Q: What does HSE06 give for KTaF<sub>6</sub> (Fm-3m)?
A: The computed minimum direct band gap is 8.691 eV.

Q: What does r2SCAN+D3(BJ) give for AlSeH (P1) (on the lattice of GaSeH)?
A: The computed minimum direct band gap is 3.037 eV.

Task: estimate the LDA result for AlBN<sub>2</sub> (P3m1) (at 6 GPa).
Answer: computed minimum direct band gap 5.408 eV

Task: estimate the r2SCAN+D4 result for BSiPN<sub>4</sub> (R3) (+4.5% biaxial strain in the (10-10) plane, other dimensions held).
Answer: computed minimum direct band gap 4.827 eV

Q: What does HISS give for Fr2PbCl4 (I4/mmm)?
A: The computed minimum direct band gap is 3.660 eV, the reciprocal of the direction-averaged inverse hole effective mass is 0.339 m₀, the isotropic shear modulus μ (Hill approximation) is 7.16 GPa, the Young's modulus E in the Hill approximation is 18.91 GPa, the C<sub>11</sub> is 40.59 GPa and the C<sub>12</sub> is 4.75 GPa.

Task: estimate the mTASK result for B<sub>3</sub>N<sub>2</sub>P (C222) (at 6 GPa).
Answer: computed minimum direct band gap 1.894 eV

Q: What does optB88-vdW give for Ruddlesden-Popper Ba<sub>2</sub>SnO<sub>4</sub> (-0.8% biaxial strain in the (001) plane)?
A: The computed minimum direct band gap is 2.564 eV.

Task: estimate the HSE06 result for Al7As5Sb2 (R3m) (at 1.5 GPa).
Answer: computed minimum direct band gap 1.524 eV

Q: What does GW (G0W0@r2SCAN) give for BaMg2O3 (Immm) (at 12 GPa)?
A: The computed minimum direct band gap is 5.544 eV.

Q: What does PBEsol give for Zn<sub>5</sub>S<sub>3</sub>Te<sub>2</sub> (C2) (-3% uniaxial strain along [010])?
A: The computed minimum direct band gap is 1.541 eV.

Task: estimate the HSE06 result for InAlO<sub>3</sub> (R3m) (-1.2% biaxial strain in the (11-20) plane).
Answer: computed minimum direct band gap 4.246 eV

Task: estimate the GW (G0W0@r2SCAN) result for Co<sub>4</sub>S<sub>3</sub>OCl<sub>4</sub> (P3m1).
Answer: computed minimum direct band gap 1.824 eV

Q: What does HSE06 give for Sc<sub>2</sub>GaN<sub>3</sub> (I4/mmm)?
A: The computed minimum direct band gap is 1.573 eV.

Q: What does HISS give for ordered CdS0.2Se0.2Te0.6 (R3m, no. 160)?
A: The computed minimum direct band gap is 1.330 eV and the reciprocal of the direction-averaged inverse hole effective mass is 0.291 m₀.

Task: estimate the rSCAN result for Al<sub>4</sub>P<sub>2</sub>AsSb (Amm2) (+1.5% biaxial strain in the (001) plane).
Answer: computed minimum direct band gap 0.975 eV

Q: What does SCAN0 give for In<sub>2</sub>Al<sub>2</sub>SbAs<sub>3</sub> (P-4m2) (-0.75% uniaxial strain along [001])?
A: The computed minimum direct band gap is 1.934 eV.

Q: What does PBEsol give for GeSi<sub>3</sub> (P-6m2) (-1% biaxial strain in the (0001) plane)?
A: The computed minimum direct band gap is 0.835 eV.

Q: What does LDA give for K2Na2OSe (P4mm)?
A: The computed minimum direct band gap is 1.852 eV.

Task: estimate the HSE06 result for Zn<sub>2</sub>SiO<sub>4</sub> (I-42m) (at 6 GPa).
Answer: computed minimum direct band gap 5.351 eV
In experiments on Zn2SiO4 (willemite, R-3) at ambient pressure, the band gap is 5.4 eV.

Task: estimate the HSE06 result for Ge3Si2C3 (Fmm2).
Answer: computed minimum direct band gap 1.037 eV

Q: What does r2SCANh give for Ga<sub>2</sub>AlPAs<sub>2</sub> (Cm)?
A: The computed minimum direct band gap is 2.329 eV.

Task: estimate the HISS result for In<sub>3</sub>As<sub>2</sub>Sb (Imm2).
Answer: computed minimum direct band gap 0.469 eV

Task: estimate the M06-SX result for Ca<sub>2</sub>Zn<sub>3</sub>SSe<sub>4</sub> (R3m).
Answer: computed minimum direct band gap 2.530 eV

Task: estimate the r2SCAN+D3(BJ) result for AsNS<sub>2</sub>F<sub>6</sub> (C2/m) (at 0.5 GPa).
Answer: computed minimum direct band gap 2.640 eV

Task: estimate the r2SCAN+rVV10+SOC result for Cs<sub>2</sub>WO<sub>2</sub>S<sub>2</sub> (C2/c) (-2.25% biaxial strain in the (001) plane).
Answer: computed minimum direct band gap 3.059 eV

Q: What does rVV10 give for BiSbSTe2 (Cm) (+2% uniaxial strain along [010])?
A: The computed minimum direct band gap is 0.207 eV.

Task: estimate the DD-r2SCANH+SOC result for K<sub>6</sub>O<sub>2</sub>Te (P-31m) (on the lattice of K6O2Se).
Answer: computed minimum direct band gap 3.420 eV

Task: estimate the HSE06 result for InGa3P3Sb (R3m) (-0.5% biaxial strain in the (0001) plane).
Answer: computed minimum direct band gap 0.399 eV, energy relative to the unstrained structure 0.595 meV/atom and average of the two in-plane principal stresses (tension taken as positive) -0.805 GPa

Task: estimate the HSE06 result for Sc<sub>3</sub>GaO<sub>6</sub> (P-3m1) (on the lattice of Sc3InO6).
Answer: computed minimum direct band gap 3.599 eV

Task: estimate the HSE06 result for HfPtPb (F-43m) (on the lattice of HfNiPb).
Answer: computed minimum direct band gap 2.544 eV

Q: What does HISS give for CsClF<sub>6</sub> (R-3m) (+1% uniaxial strain along [11-20])?
A: The computed minimum direct band gap is 5.299 eV, the energy relative to the unstrained structure is 0.055 meV/atom and the σ (uniaxial, tension positive) is 0.089 GPa.

Task: estimate the HISS result for In<sub>3</sub>BAl<sub>2</sub>Sb<sub>6</sub> (Pmm2).
Answer: computed minimum direct band gap 0.711 eV and reciprocal of the direction-averaged inverse hole effective mass 0.120 m₀